SiO2/Si0.75Ge0.25(001) stack with the Si0.75Ge0.25 coherently strained to silicon, Si atom (bonded to 1 O at 1.64 Å, 2 Si at 2.33 to 2.35 Å and 1 Ge at 2.39 Å; bonded to the added O; 1.0 Å into the Si0.75Ge0.25 from the interface) at a Si dangling bond (backed by two Si and one Ge, a model of the Pb1 centre) with added OH (charge 0; 0.2 Å into the amorphous SiO2 from the interface) in a stack by PBEsol ΔSCF on HSE06 geometries (remark: atoms' shifts narrowly missed their lab check; one small model of the interface; the alloy is an ordered stand-in; the frozen core made Si's shifts 12% too large in test molecules) -> Si 2p core-level shift (CLS) from the mean binding energy inside the Si0.75Ge0.25 in the absence of the defect 0.57 eV, Si 2p core-level shift in the initial-state approximation, relative to the average for atoms inside the Si0.75Ge0.25 in the absence of the defect 0.15 eV, ΔE_B(Si 2p), final-state component, referred to the average line inside the Si0.75Ge0.25 in the defect-free structure 0.42 eV
reaction Pt(MeCp)(CH3)3(g) + 9 N2H4(g) → Pt(s) + 9 HCN(g) + 8 H2(g) + 9 NH3(g) by ωB97M-V with measured sublimation enthalpies (remark: this method missed its lab check) -> reaction enthalpy at 298 K -1.84 eV
TiSi2 (space group Cmcm), Ge migration by the vacancy mechanism, on Si's site, paired with a vacancy of Si, axes a < c < b by DFT (r2SCAN) (remark: not checked against measurements) -> E_b(solute–vacancy), with E_b > 0 for attraction 0.25 eV
Si-O hydrolysis step in acidic wet etching of SiO2 (modeled by the Si(OH)3-OSi(OH)3 cluster) with aqueous H3O⁺, explicit solvation by 6 further H2O, 1 mol dm⁻³ etchant, by an associative mechanism by LC-ωPBE-D3(BJ)/SMD//B3LYP-D4 (remark: this method missed its lab check; the change with temperature is unreliable; a lower path may exist; probably too high, as the hydronium must stay beside the bond) -> base-10 logarithm of the per-bond Eyring rate in s⁻¹ at 80 °C and an etchant concentration of 1 mol L⁻¹ -0.4, base-10 logarithm of the per-bond Eyring rate in s⁻¹ at 160 °C and an etchant concentration of 1 mol L⁻¹ 0.1
aqueous cleavage of the Ge-O bond of GeH2(GeH3)-OH (a cluster model of germanium) by water, microsolvated by 3 additional waters, in pure water, associative channel by PBE0-D3(BJ)/SMD//B3LYP-D4 (remark: this method missed its lab check) -> Gibbs free energy of activation ΔG‡ at 25 °C for the greatest climb from the reactants or any previously reached minimum 97.1 kJ/mol, per-bond log10 TST rate (rate in s⁻¹) in water alone at T = 25 °C -4.2
reaction Rh(acac)(cod)* → Rh(cod)* + acac* on Rh(211) precovered with 11.2 H per nm², 1.78 nm² cell, acac: acetylacetonate, cod: 1,5-cyclooctadiene by r²SCAN+rVV10//rev-vdW-DF2 (remark: the same calculation in rev-vdW-DF2 missed its lab check on clean surfaces' barriers; only an estimate, as no saddle converged; the slab's lower magnetic state isn't used) -> reaction barrier measured from the adsorbed reactant 0.51 eV
amorphous Ta2O5 with 4.7 OH per nm², C atom (in C3H7AlO; bonded to 3 H and C; 0.7 Å above the adsorbate-free surface's top heavy atom) of the adsorbed product of the step O-H* + O-AlMe(OiPr)* → (O)2Al(OiPr)* + CH4 (earlier: AlMe2(OiPr) monomer binds at O-H and loses Me as CH4), coverage 0.79 per nm² by HSE06 ΔSCF on r²SCAN+rVV10 geometries (remark: not checked against measurements; one small patch, and a learned potential made the glass; the surface is metastable, as it has a lower form; the product may have lower forms) -> C 1s BE shift from gas-phase Al(CH3)2(OiPr) (reference atom: C bonded to 3 H and C) -1.00 eV
aqueous cleavage of the Si-O bond of Si(OH)3-OB(OH)2 (a cluster model of borosilicate glass) by OH⁻ with N(CH3)4⁺, associative route in 1 M pre-associated etchant with 3 extra explicit solvent waters by ωB97M-V/C-PCM//B3LYP-D4 (remark: this method missed its lab check) -> Gibbs free energy of activation ΔG‡ at 25 °C for the greatest climb from the reactants or any previously reached minimum 52.2 kJ/mol, log10 of the reaction rate per bond in 1/s from the Eyring equation at 25 °C with the preassociated etchant complex at 1 M 3.6
CaF2(111) facet, reaction Ca* + F* + H(Me2amd)(g) → Ca(Me2amd)* + HF(g) (Me2amd = N,N'-dimethylacetamidinate) at a top Ca atom (originally bonded to 7 F), cell area 1.52 nm² by rev-vdW-DF2//r²SCAN+rVV10 (remark: not checked against measurements) -> reaction energy for uptake of the ligand 1.37 eV
Sc-substituted polar orthorhombic Hf0.75Zr0.25O2 with Sc on 12.5% of cation sites and 3.12% of the O sites vacant to compensate it, cell and ions relaxed to zero stress, single Hf21Zr7Sc4O62 SQS cell, single-domain state, 1 along the long axis, 3 along P measured from the fluorite phase by DFT (r2SCAN) (remark: not checked against measurements) -> elastic modulus C11 336 GPa, elastic modulus C22 396 GPa, elastic modulus C33 408 GPa, elastic modulus C23 131 GPa, elastic modulus C13 104 GPa, elastic modulus C12 134 GPa
scandium-doped wurtzite Zn0.67Mg0.33O (12.5% of the cation sites) with 6.25% compensating cation vacancies, cell and ions relaxed to zero stress, single Zn23Mg16Sc6O48 SQS cell by r²SCAN+rVV10 -> effective coordination number around O 3.8, mean bond length around O 1.979 Å
amorphous In-Zn oxide (In:Zn = 1:5), Zn atom (bonded to 4 O; 3.69 Å from the defect) (the lower in coupling of 2 such) at an O vacancy holding one H (charge -1; as H on metal; the missing O was bonded to 2 In and 2 Zn; nearest metals Zn at 1.8 Å, Zn at 2.0 Å, In at 2.3 Å, In at 2.7 Å and Zn at 3.4 Å) by HSE06 on r²SCAN geometries (remark: such values missed their lab check; a learned potential made the glass; it may ionize in a larger cell; metals trap two of the electrons, and in HSE06 such forms are almost never as stable as charge +1) -> ⁶⁷Zn quadrupolar coupling constant C_Q 15.5 MHz
AlAs, (Te_As + H_i) complex, charge 0, atom: Te with 4 Al at 2.66 to 3.13 Å, part of the defect by PBEsol ΔSCF on r²SCAN geometries (remark: such values missed their lab check, which had only other elements; one k-point can split like atoms by about 0.3 eV) -> Te 3d core-level shift with respect to Te_As in the +1 charge state -0.66 eV
freestanding ZrO2 membrane with (001) faces and 6 cation layers, derived from the polar oIII polymorph (Pca2_1), P along c, 1×2 supercell, 2 × (OH⁻ on the P+ face, H⁺ on the P− face), 1 Ta_Zr and 1 N_O per 53 Å² cell, dopants in the surface cation layer of the P− face by r²SCAN+rVV10 (remark: not checked against measurements; sensitive to the arrangement of H; the k-mesh can miss a band edge) -> ionization potential (IP) on the positive-polarization side 6.78 eV, ionisation energy I of the surface with negative bound charge 7.01 eV, electron affinity of the positive polar surface 2.67 eV, electron affinity E_vac − E_C on the side with negative bound polarization charge 2.90 eV, theoretical band gap E_g (counting any surface states) 4.11 eV
wurtzite GaN (space group P63mc), Zn on Ga's site next to interstitial F, charge 0, C1 symmetry, local vibrational mode: the highest of 2, mainly a stretch of N-F by DFT (r2SCAN) (remark: the structure may be metastable in r2SCAN; may lie within the host's longitudinal optical band) -> fractional contribution of the defect's fluorine atom to the kinetic energy of the mode 0.38, normalized kinetic energy distribution (KED) weight in the mode for a neighboring N atom 1.52 Å away from the defect's F 0.34, kinetic energy distribution (KED) fraction for one nitrogen atom in the vicinity of the defect 0.13, angle between the c axis and the displacement of the defect F atom 77 °
Al3Nb (space group I4/mmm), Ge_Al, lowest-energy inequivalent site, rich limits bounded by the elemental phases or spontaneous vacancy formation, competing compounds not considered by optB86b-vdW on r²SCAN geometries (remark: not checked against measurements) -> solution energy of Ge under Nb-rich conditions, relative to bulk Ge -0.17 eV, solution energy of Ge under Al-rich conditions, relative to bulk Ge 0.39 eV
pristine Mo(110), surface Mo atom (bonded to 10 Mo, and to N of the adsorbate; 0.1 Å above the adsorbate-free surface's top heavy atom) beside intact adsorbed MeNH2, adsorbed at a surface density of 0.89 × 10¹⁴ per cm² by r²SCAN+rVV10 -> shortest Mo–Mo bond length 2.73 Å, upper end of the Mo–Mo bond-length range 3.17 Å, surface–adsorbate Mo–N bond length 2.29 Å
the gas-phase ligand exchange ScBr3 + SiF4 → ScBr2F + SiBrF3 by ωB97M-V//ωB97X-D3(BJ) -> Eckart tunnelling factor κ at 100 °C for the highest TS 1, Eckart tunnelling factor κ at 200 °C for the highest TS 1, Eckart tunnelling factor κ at 300 °C for the highest TS 1, Eckart tunnelling factor κ at 400 °C for the highest TS 1
isolated Re atom on free-standing monolayer octahedral (1T) PtSe2 with one Pt site vacant, at the site where it settles coming from above by r²SCAN+rVV10 -> QTAIM charge of Re 0.60 e, Hirshfeld magnetic moment of Re 0.45 μ_B, M_tot 1 μ_B, minimum Re–Se distance 2.29 Å, minimum Re–Pt distance 2.71 Å
Sr-substituted polar orthorhombic Hf0.5Zr0.5O2 with Sr on 3.12% of cation sites and 1.56% of the O sites vacant to compensate it, (111) film with ε_xx = ε_yy = +2% in the film plane, one Zr16Hf15SrO63 SQS supercell, homogeneous reversal via space group Pbcm, O atoms traversing the cation planes by DFT (LDA) (remark: not checked against measurements) -> ΔE_sw (switching barrier) 155.4 meV per formula unit, energy of the switched state referenced to the as-built state, dopants staying on the same sites 0.1 meV per formula unit, spontaneous polarisation along c, taken as half the switched charge 68.1 μC cm⁻²
elementary step HCOOH* → COOH* + H* on EtCp-covered Ru(10-15) (1.8 EtCp nm⁻²), A = 1.69 nm² by harmonic transition-state theory on r²SCAN+rVV10//rev-vdW-DF2 (remark: the same calculation in rev-vdW-DF2 missed its lab check on clean surfaces' barriers; an adsorbed state may be short-lived; the saddle is mainly another motion than the bond's breaking) -> log10 k_fwd (s⁻¹) at 200 °C 11.7, log10 k_fwd (s⁻¹) at 300 °C 11.9, log10 k_fwd (s⁻¹) at 400 °C 12.1
H-transfer step from adsorbed CHCHCHCHCHCH to the W(110) surface, CHCHCHCHCHCH* → CHCHCHCHCCH* + H* by rev-vdW-DF2 (remark: not checked against measurements) -> energy of reaction with all species adsorbed separately -0.95 eV
C (space group Fd-3m), Au on C's site, charge +1, spin 1, about C3v symmetry, nucleus: C with 3 C at 1.50 Å and 1 Au at 1.90 Å, 1.9 Å from the atom with the most spin by hybrid DFT (HSE06) -> ¹³C isotropic hyperfine parameter a_iso -3.67 MHz, anisotropic ¹³C HFC A_aniso (A∥ = A_iso + 2A_aniso) -1.63 MHz, atomic spin population (Voronoi partitioning) -0.010 electrons, s-projected spin magnetization within the atom's PAW sphere -0.001 electrons, local p-channel spin population (PAW-sphere projection) -0.013 electrons
amorphous indium gallium zinc oxide with an atomic ratio of In:Ga:Zn = 5:1:6, O atom (neighbours Zn at 1.94 Å (which has 3 O), Zn at 1.97 Å (4 O), Zn at 1.99 Å (3 O), Zn at 2.03 Å (4 O); 2.61 Å from the defect) at an O vacancy (charge 0; the missing O was bonded to 2 In and 2 Zn; nearest metals In at 1.7 Å, Zn at 1.7 Å, In at 2.4 Å, Zn at 2.7 Å and Zn at 3.1 Å) by LAK on r²SCAN geometries (remark: such values missed their lab check; a learned potential made the glass) -> NQCC C_Q for ¹⁷O -2.01 MHz, EFG asymmetry parameter η 0.67
AlV2C (space group P6_3/mmc), La diffusion via vacancies, on the Al sublattice, in a pair with one Al vacancy by DFT (r2SCAN) -> transition-state lanthanum magnetic moment 0 μ_B, saddle-point relaxation volume 14.8 Å3, shortest La-V interatomic distance at the saddle point 2.63 Å, shortest La-Al interatomic distance at the saddle point 2.96 Å
amorphous indium zinc oxide with an atomic In:Zn ratio of 1:2, Zn atom (neighbours O at 1.86, 1.88 and 1.93 Å; nearest metal Zn at 2.86 Å; 2.34 Å from the defect) at an O vacancy (charge +2; the missing O was bonded to 2 In and 2 Zn; nearest metals Zn at 2.1 Å, Zn at 2.3 Å, In at 2.4 Å, In at 2.4 Å and Zn at 2.8 Å) by r²SCAN ΔSCF (remark: not checked against measurements; a learned potential made the glass; includes a lasting rearrangement of the glass; without the cell's charged background, about 0.2 eV higher per unit of positive charge) -> Zn 2p core-level binding energy shift relative to the Zn average in the defect-free film 0.80 eV
gaseous MoCl4(thf)2, name: tetrachlorobis(tetrahydrofuran)molybdenum by ωB97X-D3(BJ) -> Mo(center)–Cl(ligand) distance 2.349 Å, Mo(center)–O(ligand) distance 2.050 Å, smallest Cl–Mo–Cl valence angle 89 °, widest Cl–Mo–Cl angle 180 °, ∠Cl–Mo–O 90 °, oxygen–molybdenum–oxygen angle 180 °
baddeleyite (ZrO2), Ag_Zr, charge 0, spin 1/2, about C1 symmetry, nucleus: Zr with 7 O at 2.05 to 2.29 Å, 2.12 Å from the atom with the most spin by hybrid DFT (HSE06) (remark: a lower, rearranged state exists; the isotropic part is numerically unsure by about 3 MHz; the isotropic part lacks core polarization) -> ⁹¹Zr principal hyperfine coupling constant of smallest magnitude 10.8 MHz, intermediate-magnitude principal value of the ⁹¹Zr hyperfine tensor 11.8 MHz, zirconium-91 principal hyperfine coupling (largest in magnitude) 13.3 MHz
HfSiO4 (space group I4_1/amd), Cu_Hf, in the q = -3 charge state by DFT (r2SCAN) -> average Bader charge of 4 O atoms 2.2 Å from the defect center -1.48 e, average Bader charge of 4 O atoms 2.5 Å from the defect center -1.49 e, average Bader charge of 2 Si atoms 3.0 Å from the defect center 3.22 e, average Bader charge of 4 Hf atoms 3.5 Å from the defect center 2.73 e, Si Bader charge (one atom, 3.6 Å from the defect center) 3.20 e
TiN(111), with a full layer of NH in the places of the next N, surface N atom (bonded to H and 3 Ti, and to Ga of the adsorbate; 0.2 Å above the adsorbate-free surface's top heavy atom) beside the adsorbed product of the step N-H* + GaMe3 → N-GaMe2* + CH4, coverage 1.08 per nm² by r²SCAN ΔSCF on r²SCAN+rVV10 geometries (remark: its lab check passed, but had no case like this; an idealized termination; the product may have lower forms) -> N 1s core-level binding energy (CLBE, Fermi-level reference, aligned to one measured peak) 397.11 eV, ΔBE(N 1s) vs. the substrate peak -0.11 eV, N 1s initial-state shift vs. the substrate line -0.61 eV, N 1s XPS shift due to final-state effects, measured from the substrate's own peak 0.50 eV
rutile (TiO2), (Mg_Ti + v_O) complex, charge -1, spin 1/2, about C1 symmetry, nucleus: Mg with 5 O at 1.95 to 2.04 Å, part of the defect, 3.38 Å from the atom with the most spin by DD-PBE0 on HSE06 geometries (remark: the isotropic part lacks core polarization) -> A_iso(²⁵Mg) -0.02 MHz, anisotropic ²⁵Mg hyperfine coupling constant b (A∥ = a + 2b) -0.08 MHz
α-Al2O3 (space group R-3c), Ca on Al's site next to F on O's site, in its lowest form at each charge by hybrid DFT (HSE06) (remark: not checked against measurements) -> (+1/0) thermodynamic transition level above the valence band edge 0.68 eV, d(E_T − E_V)/dp, +1/0 level -5 meV/GPa, pressure coefficient of the (+1/0) transition level relative to the conduction band, as depth below the CBM 56 meV/GPa